First-principles data

dissociation of adsorbed Al(C2H5)Cl into adsorbed Al(C2H5) and Cl on the Al/Rh-terminated RhAl(110) surface
functional: harmonic transition-state theory on RPBE//rev-vdW-DF2
log10 of the forward rate constant in s⁻¹ (200 °C): 11.5
log10 of the forward rate constant in s⁻¹ (300 °C): 11.8
log10 of the forward rate constant in s⁻¹ (400 °C): 11.9
log10 of the backward rate constant in s⁻¹ (300 °C, per site at unit coverages): 11.9

reduced-density amorphous InGaZnO4 (ρ = 5.24 g cm⁻³), Ga atom (bonded to 4 O; 2.97 Å from the defect) at interstitial H (charge -1; as H on metal; nearest metals Ga at 1.5 Å, Zn at 2.7 Å, Ga at 2.8 Å, Ga at 3.0 Å and In at 3.0 Å)
functional: DFT-r2SCAN
remark: not checked against measurements; a learned potential made the glass; usually not the lowest form at this charge; without the cell's charged background, about 0.2 eV higher per unit of positive charge; with the core hole its sign may differ
initial-state Ga 1s binding-energy shift (relative to its element's mean in the defect-free film): 0.01 eV
initial-state Ga 1s binding-energy shift (relative to the same atom without the defect): 0.00 eV

polar orthorhombic Hf0.5Zr0.5O2 (No. 29) with 3.12% of the anions replaced by N and 1.56% of the O sites vacant to balance charge, (001) film, biaxial strain ε = +2%, one quasi-random cation arrangement in a Hf16Zr16O61N2 cell
functional: r²SCAN+rVV10
effective coordination number of Hf: 6.6
mean bond length of Hf: 2.146 Å
effective coordination number of Zr: 6.5
mean bond length of Zr: 2.156 Å
effective coordination number of O: 3.4
mean bond length of O: 2.151 Å

reaction AlH(dmap)* → AlH* + dmap* on Cu(111), dmap: 1-dimethylamino-2-propoxide
functional: RPBE//rev-vdW-DF2
remark: this method puts whole depositions too far uphill
reaction energy (each species adsorbed separately): 2.03 eV

near-surface diffusion of O deeper into Al/Sc-terminated Al3Sc(111), O overlayer of areal density 10.3 nm⁻² (9 atoms per cell), most weakly held atom penetrating from its optimal site no more than 2.15 Å beneath the surface to its optimal site 2.15 to 4.3 Å beneath it, remainder left adsorbed
functional: RPBE on rescaled rev-vdW-DF2 geometries
remark: not checked against measurements; the layer reconstructs the surface, and other reconstructions may be lower
overall barrier (without zero-point energy): 1.84 eV

amorphous HfO2 with 6.7 OH per nm², reaction O-[C4H12NSi]* + Hf(MeCp)2Me(OMe) → O-Hf(MeCp)2(OMe)* + [C4H12NSi]Me (Hf(MeCp)2Me(OMe) = methoxo(methyl)bis(methylcyclopentadienyl)hafnium) at a full inhibitor layer of bis(dimethylamino)dimethylsilane (bound by SiMe2(NMe2)2 + H* → SiC4H12N* + C2H7N; 1.7 per nm²), less one molecule per cell,, 1.19 nm² cell, gas at 10 Pa
functional: transition-state theory on optB88-vdW//r²SCAN+rVV10
remark: not checked against measurements; an unconfirmed saddle; one patch of a glass that a learned potential made; other bonds change too; with estimated vibrations
log10 of the net rate per site in s⁻¹, ignoring competing reactions (150 °C): -26.4
log10 of the net rate per site in s⁻¹, ignoring competing reactions (250 °C): -19.6
log10 of the net rate per site in s⁻¹, ignoring competing reactions (350 °C): -16.6

amorphous SiO2 with a surface OH density of 4.1 nm⁻², loss peak (mostly the rock of CH3 bonded to N) in the infrared difference spectrum (after less before, reacting groups only, field normal to the surface, 20 cm-1 line width) of the step O-H* + O-SiMe2(NMe2)* → (O)2SiMe2* + HNMe2 (earlier: SiMe2(NMe2)2 binds at O-H and loses NMe2 as HNMe2), slab model with a cell area of 1.5 nm²
functional: r²SCAN+rVV10
remark: such values missed their lab check in r2SCAN+rVV10; one small patch, and a learned potential made the glass; the product may have lower forms
harmonic wavenumber: 1168 cm-1

an isolated pair of neutral Y and Cd atoms, lowest electronic state found, relative to the separate atoms
functional: scalar-relativistic Hartree-Fock
remark: not checked against measurements
interaction energy (2.2 Å apart): 3.652 eV
interaction energy (2.4 Å apart): 2.053 eV
interaction energy (2.6 Å apart): 1.234 eV
interaction energy (2.8 Å apart): 0.811 eV
interaction energy (3 Å apart): 0.493 eV

4H-SiC (space group P63mc), Bi on C's site, 4H polytype, hexagonal (h) C site, charge +1, no free-carrier scattering, 1e20 defects/cm³
functional: HSE06 (partly with r²SCAN force constants) + T-matrix and Boltzmann transport
remark: the same calculation in r2SCAN missed its lab check on dopants that give free carriers; from a small supercell, whose images affect the defect strongly
mean phonon-defect scattering rate from the mass change alone (2 THz): 6.1 ns⁻¹
mean phonon-defect scattering rate from the mass change alone (3 THz): 92 ns⁻¹
mean phonon-defect scattering rate from the mass change alone (4 THz): 920 ns⁻¹
mean phonon-defect scattering rate from the mass change alone (6 THz): 120 ns⁻¹
mean phonon-defect scattering rate from the mass change alone (8 THz): 61 ns⁻¹
mean phonon-defect scattering rate from the mass change alone (12 THz): 80 ns⁻¹

Ru(0001) (clean surface), surface Ru atom (bonded to 9 Ru, and to P of the adsorbate; 0.1 Å above the adsorbate-free surface's top heavy atom; one of 3 alike) beside reacted PCl3 (split into P (on Ru) and 3 × Cl (on Ru)), areal coverage of 0.99 per square nanometer
functional: RPBE ΔSCF on r²SCAN+rVV10 geometries
remark: its lab check passed, but had no case like this; other products may be lower
core-level Ru 3d5/2 binding energy (from the Fermi level, calibrated to one measured line): 279.72 eV
core-level Ru 3d5/2 binding-energy shift (relative to the substrate's own line): -0.28 eV

β-Si3N4(0001) with 6.0 Cl and 6.0 NH per nm², reaction Cl* + aniline → NHPh* + HCl, 1.50 nm² cell
functional: rev-vdW-DF2//r²SCAN+rVV10
remark: not checked against measurements
reaction energy (from the separated reactants to the adsorbed products): 0.10 eV
reaction energy (from the separated reactants to the separated products): 0.38 eV
reaction energy (from the separated reactants to the separated products, with the surface annealed): 0.30 eV
desorption energy of the gaseous product: 0.28 eV

Au_6 cluster on the clean TiC(100) surface, adsorbed without reacting with the surface
functional: r²SCAN+rVV10
remark: this method missed its lab check
energy of the heaped or upright form less the flat-lying form: -0.67 eV

Al(N(CH3)2)(CH3)2 adsorbed on Mo(110)
functional: detailed balance with unit sticking on optB88-vdW//rev-vdW-DF2
remark: the same calculation in rev-vdW-DF2 missed its lab check on binding energies; some starts fell apart, so it may be short-lived
log10 of the desorption rate constant in s⁻¹ (200 °C): -6.4
log10 of the desorption rate constant in s⁻¹ (300 °C): -2.0
log10 of the desorption rate constant in s⁻¹ (400 °C): 1.1

gaseous SnCl(NH2)⁺, doublet, cation of: amidochlorotin
functional: ωB97X-D3(BJ)
Hirshfeld charge on the Sn atom: 0.79 e
Hirshfeld charge on the Cl atom: -0.12 e
Hirshfeld charge on the amido ligand: 0.33 e
Hirshfeld spin population on the Sn atom: 0.02
Hirshfeld spin population on the Cl atom: 0.01
Hirshfeld spin population on the amido ligand: 0.96

interstitial La atom in OSG (SiCOH) with two methyl groups per three Si atoms, EF = E_CBM − Eg/2
functional: DFT-r2SCAN
remark: not checked against measurements; the glass is a bond-switching model; a higher charge may be more stable
most stable charge state: 1 e

W (tungsten) (space group Pm-3n), [100](011) slip, cut between adjacent atomic planes with a spacing of 0.89 Å
functional: PBEsol on r²SCAN geometries
remark: not checked against measurements
unstable stacking fault energy (also relaxed sideways): 2539 mJ/m²

Au adatom on a free-standing 1T-ZrS2 monolayer containing a single top-layer S vacancy
functional: HSE06+rVV10 on r²SCAN+rVV10 geometries
remark: the same calculation in r2SCAN+rVV10 missed its lab check
binding energy (at its deepest site, against the free atom, positive if bound): 4.11 eV
energy relative to the free atom (at the transition state for passing through): -1.40 eV
energy relative to an adatom on the pristine sheet (at its deepest site): -2.74 eV
energy relative to an adatom on the pristine sheet (at the transition state for passing through): -0.03 eV

unsupported 5-cation-layer (111) slab cleaved from ferroelectric o-ZrO2 (Pca21), polar axis c, with 1 × (O²⁻ added on the positive face and O²⁻ taken off on the negative face) per 46 Å² cell
functional: PBEsol on r²SCAN+rVV10 geometries
remark: not checked against measurements
energy of the crystal that it was cut from relative to the bulk monoclinic (P21/c) phase: 52.3 meV per cation
vacuum level at the polarization's positive face minus that at its negative face: 0.17 eV

Al0.75Sc0.25N (wurtzite), Hf content 12.5% of cation sites, compensating cation vacancies 4.17% of cation sites, fully relaxed, one Al28Sc12Hf6N48 SQS, uniform switching through the layered hexagonal (P6_3/mmc) structure
functional: DFT-r2SCAN
remark: not checked against measurements
switching barrier: 76.4 meV per formula unit
energy of the reversed state relative to the start, with the dopants left in place: 24.5 meV per formula unit
spontaneous polarization (half the charge switched along c): 91.4 μC/cm²

initially bare Ge(100), with buckled dimers (p(2×2)), after adsorbing 7.8 F per nm², reaction HF(g) → F(surface) + 1/2 H2(g), 1.28 nm² cell
functional: RPBE//r²SCAN+rVV10
remark: r2SCAN+rVV10 missed its lab check on metals; a rebuilt layer, which a real surface needn't reach
mean reaction energy (from zero up to this coverage): -0.50 eV

gas-phase dissociative ionization e⁻ + RhCp(NCMe) → Rh(NCMe)⁺ (rearranged) + Cp + 2 e⁻, NCMe: acetonitrile
functional: ωB97M-V//ωB97X-D3(BJ)
remark: not checked against measurements
thermochemical threshold energy at 0 K: 9.07 eV

amorphous oxide with a metal composition of In:Ga:Zn = 1:3:2, Ga atom (bonded to 5 O; 3.78 Å from the defect) at interstitial H (charge -1; as H on metal; nearest metals Ga at 1.6 Å, Ga at 2.4 Å, Zn at 2.4 Å, Ga at 2.8 Å and Zn at 2.9 Å)
functional: HSE06 on r²SCAN geometries
remark: such values missed their lab check; a learned potential made the glass; usually not the lowest form at this charge; includes a lasting rearrangement of the glass
quadrupole coupling C_Q of ⁷¹Ga: 26.3 MHz

OH⁻-mediated Si–N bond breaking in the Si(NH2)2F-N(SiH3)2 cluster model of silicon nitride in water, explicit solvation by 3 further H2O, 1 mol dm⁻³ etchant, by an associative mechanism
functional: PBE0-D3(BJ)/SMD//B3LYP-D4
remark: this method missed its lab check; probably overstates the barrier, as another protonated group would leave first; ωB97M-V's Si-N barriers are far below those from measured etch rates
Gibbs energy barrier at 25 °C (largest rise from the reactants or any minimum reached first, even off the path): 53.9 kJ/mol
log10 of the Eyring rate per bond in s⁻¹ (25 °C, 1 mol/L of etchant): 3.4

aqueous-phase reaction RuO4 + H2O → RuO4(OH)⁻ + H⁺
functional: ωB97M-V/SMD//B3LYP-D4 with 12 explicit outer waters
remark: this method missed its lab check; the method's mean absolute error on like measurements is 1.6 log units; a relaxation didn't converge
pKa at 25 °C: 16.4
standard Gibbs energy of reaction at 25 °C: 93.4 kJ/mol